β-Si₃N₄ (0001) with surface densities of 6.0 nm⁻² for NH₂ and 6.0 nm⁻² for NH, Hf atom (in C12H27HfO3; bonded to 3 O, and to 2 N of the surface) of the adsorbed product of the step N-H* + Hf(OtBu)4 → N-Hf(OtBu)3* + tBuOH, areal coverage of 0.67 per square nanometer by PBEsol ΔSCF on r²SCAN+rVV10 geometries (remark: its lab check passed, but had no case like this; its calibration, in a metal, may not carry over; the product may have lower forms; less sure for a transition metal in a compound) -> Hf 4f7/2 core-electron binding energy (CEBE) from the adsorbate-free substrate's vacuum level on a scale anchored to one measured line 19.69 eV